Simulation summary

| compound | symmetry | case | functional | remark | result | measured |
|---|---|---|---|---|---|---|
| MgLu2O4 | Cmce | on the lattice of MgLa2O4 | DD-PBE0 | - | computed smallest direct gap 5.141 eV | - |
| GeSi9 | Imm2 | - | LDA | - | volume 19.9 Å³ per atom | - |
| Ti4TaPd3 | P4/mmm | - | r2SCAN | - | formation energy -0.40 eV per atom | - |
| Ca3SeC3 | Cmmm | +1.5% uniaxial strain along [010] | HSE06 | - | computed smallest direct gap 1.066 eV; energy relative to the unstrained cell 2.391 meV/atom; uniaxial stress, positive in tension 2.399 GPa | - |
| NbCu$_2$TlS$_4$ | Ama2, No. 40 | - | LDA | doubtful | hole mass (harmonic mean over directions) 1.288 m_e | - |
| Nb$_6$AgNaO$_{16}$ | C2, No. 5 | - | MACE-MPA-0+D3(BJ) (machine-learned potential) | - | transverse speed of sound in a polycrystal 3.091 km/s; elastic Debye temperature 441.1 K | - |
| AuPdRhZr | Pmmm, No. 47 | +0.8% uniaxial strain along [010] | HSE06 | - | density of states within about 0.2 eV of the Fermi level 0.132 states/eV per atom; energy relative to the unstrained cell 0.656 meV/atom; uniaxial stress, positive in tension 1.573 GPa | - |
| SrAg2S2 | I41/amd | -1% uniaxial strain along [110] | HSE06 | without LO-TO splitting | highest zone-center phonon frequency 339 cm⁻¹ | - |
| ScGaAl2N4 | P3m1 | - | r²SCAN0 | - | computed band gap 5.05 eV | - |
| ZnSnSe$_2$ | R3m, No. 160 | - | LDA | - | formation energy -0.39 eV per atom | - |
| SnHgLi$_2$SeTe$_3$ | Cm, No. 8 | - | MACE-MPA-0 (machine-learned potential) | - | lowest optical phonon at the zone centre (negative if imaginary) 29.24 cm⁻¹ | - |
| Al$_2$Cu | Cmcm, No. 63 | - | HSE06 | - | formation energy -0.06 eV per atom | Al2Cu (I4/mcm): formation enthalpy = -9.75 kcal/mol (298 K) |